DFT results

ScLa3 (Imm2), uniaxial [010] strain of +1.2% by DFT (PBEsol) -> average volume per atom 31.8 Å³ per atom
ordered BaSi1.5Ge0.5 (Imm2), uniaxial [010] strain of +1.5% by optB88-vdW -> average volume per atom 27.3 Å³ per atom
ordered Ga0.75Al0.25P0.75As0.25 (Cm), uniaxial [010] strain of +3% by DFT (PBEsol) -> hole eff. mass (directional harmonic avg.) 0.190 m₀, strain energy 6.877 meV/atom, uniaxial normal stress (compression negative) 3.592 GPa
ordered Mg0.25Cd0.75S0.5Se0.5 (P3m1) by DFT (PBEsol) -> elastic Debye temperature θ_D 208.4 K
Al2AgCo2 (I4/mmm) by DFT (PBE) (remark: doubtful) -> lattice parameter c 16.61 Å
AlAgK2Cl6 (Fm-3m) by DFT (LDA) -> average volume per atom 23.2 Å³ per atom
TiMn5La3O14 (P321) by DFT (r2SCAN) -> max. atomic spin moment m_s 4.070 μB
Co2PdFe (P4/mmm) by PET-OMat-S (machine-learned potential) -> VRH shear modulus G 76.87 GPa, polycrystalline Young's modulus (Hill) 200.3 GPa, elastic stiffness constant C11 234.2 GPa, elastic stiffness constant C12 157.2 GPa, elastic stiffness constant C13 134.3 GPa, elastic stiffness constant C33 211.7 GPa
Pd5Hf (F-43m) by MS2 -> DOS within ~0.2 eV of E_F 0.642 states/eV per atom
ordered Sc0.25In0.25Al0.25Ga0.25N (P2/m) by PET-OMat-S (machine-learned potential) -> average volume per atom 10.7 Å³ per atom
ordered TiS0.5Se1.5, isolated sheet, uniaxial strain of +1.5% in the sheet plane, transverse to the shortest primitive vector, no Poisson relaxation by DFT (PBEsol) (remark: doubtful) -> DOS within ~0.2 eV of E_F 0.223 states/eV per atom
ZrSi3O8 (P2/m) by vdW-DF-cx -> hole eff. mass (directional harmonic avg.) 1.777 m₀
Ru3OsB8 (Amm2) by DFT (LDA) -> cell parameter a 4.606 Å, lattice parameter b 5.670 Å, lattice parameter c 8.023 Å, mass density 9.192 g/cc, nearest-neighbor distance averaged over all atoms 1.914 Å
GaInO3 (R3c), +3% biaxial strain in the (0001) plane by WC -> calculated direct band gap 1.152 eV [observed: unstrained GaInO3 (β-Ga2O3 type, C2/m): band gap 3.3 eV (approximate)]
Mg2TiO4 (Fd-3m), on the lattice of Mg2SiO4 by PBEsol+D3(BJ) -> lowest Γ-point phonon frequency excluding acoustic modes (imaginary reported as negative) 198.8 cm^-1, one-third of the trace of the high-frequency dielectric tensor 3.824, orientationally averaged refractive index in the long-wavelength limit 1.956, birefringence (n_e − n_o) 0.000 [observed: unstrained Mg2TiO4 (cubic, Fd-3m): refractive index 1.959 (at 589 nm)]
PbZnCo4 (P-6m2) by DFT (PBE) -> mass density 10.22 g/cc, nearest-neighbor distance averaged over all atoms 2.408 Å, cell parameter a 4.293 Å, lattice parameter c 5.173 Å, avg. 1NN shell distance (Co site) 2.727 Å
ZnHgCuCr (P4mm), 8 GPa by DFT (PBEsol) -> net spin moment 0.82 μB per atom
Ge2ZrHfO6 (P4/mmm) by mBJ -> calculated direct band gap 2.275 eV
B1 SrTe, (001) biaxial strain, ε = -1.6% by DFT (LDA) -> hole eff. mass (directional harmonic avg.) 0.303 m₀, strain energy 6.325 meV/atom, direction-averaged in-plane stress σ_ip (positive for tension) -1.856 GPa
Al2NP (P-6m2) by PBE+D3 -> formation energy from the elements 0.01 eV/atom
CuInO (C2/c) by SCAN (remark: doubtful: it includes the strain energy of another functional's geometry) -> formation energy from the elements -0.55 eV/atom
Mg3SSe2 (P3m1) by SevenNet-l3i5 (machine-learned potential) -> average volume per atom 25.6 Å³ per atom
AlAuS2 (P-3m1) by DFT (LDA) -> formation energy from the elements -0.51 eV/atom
cubic ZrBaO3 (Pm-3m), +2.4% [111] uniaxial strain, lateral dimensions fixed by DFT (PBEsol) -> nearest-neighbor distance averaged over all atoms 2.282 Å, shortest bond length from Zr to its first coordination sphere 2.112 Å, largest Zr–ligand distance in the first coordination shell 2.112 Å